First-principles data

| Crystal | Symmetry | Method | Mean atomic volume [Å^3/atom] |
|---|---|---|---|
| WBiSbO₆ | Pca2₁, No. 29 | DFT (r2SCAN) | 13.9 |